DFT results

MGGAC gives Br (Cmce) (remark: doubtful) a directionally averaged hole effective mass (harmonic mean) of 2.272 m₀. PET-OMat-S (machine-learned potential) gives MgB₄ (Pnma) (+2.4% biaxial strain in the (001) plane) an E(ε) − E(0) of 9.101 meV/atom and a mean biaxial stress (tension positive) of 6.711 GPa. WC gives ReV (P2₁/m) (+1.5% shear strain between [010] and [100]) a density of electronic states g(E) within roughly 0.2 eV on either side of the Fermi level of 0.600 states/eV per atom and a mean Fermi speed of 5.233 10⁵ m/s. PET-OMat-S (machine-learned potential) predicts that CsSnPBr6 (P312) has a G_VRH of 2.34 GPa, a Hill-averaged Young's modulus of 6.54 GPa, a C11 of 17.41 GPa, a C12 of 14.39 GPa, a C13 of 7.30 GPa and a C33 of 10.07 GPa. PET-OMat-S (machine-learned potential) gives In₂CuCo₂ (I4/mmm) a bulk elastic modulus of 102 GPa. HSE12s predicts that AlAg₇ (Pmmm) has a density of electronic states g(E) within roughly 0.2 eV on either side of the Fermi level of 0.237 states/eV per atom. DFT (r2SCAN) gives WAu4 (I4/m) a density of electronic states g(E) within roughly 0.2 eV on either side of the Fermi level of 0.905 states/eV per atom. DFT (LDA) predicts that C₁₇H₂₂O₅S (P1) (remark: doubtful) has a directionally averaged hole effective mass (harmonic mean) of 6.679 m₀. DFT-PBEsol predicts that Ir₃V₃Ge₂Si (P6̄2m) has a V/N of 14 A^3/atom. DFT (r2SCAN) predicts that Ta4Co3 (P6/mmm) has a density of electronic states g(E) within roughly 0.2 eV on either side of the Fermi level of 0.916 states/eV per atom. hybrid DFT (HSE06) predicts that RbCN (R3m) (on the lattice of KCN) has an average electron effective mass of 0.75 m₀. DFT (r2SCAN) gives Sc2PdCu2 (I4/mmm) a V/N of 16 A^3/atom. EV93 predicts that GaInZnSe₃Te (P1) (P1 order with 67% unlike pairs) has a calculated energy gap of 1.5 eV. DFT-PBEsol predicts that AlCu₂Nb (P6₃/mmc) has a V/N of 14 A^3/atom. HISS+SOC gives Sc2AuTl (P4/mmm) a density of electronic states g(E) within roughly 0.2 eV on either side of the Fermi level of 0.411 states/eV per atom and a mean Fermi speed of 5.558 10⁵ m/s. r2SCAN+D3(BJ) gives WNb₂ZrS₈ (P3m1) a ΔH_f of -1.2 eV per atom.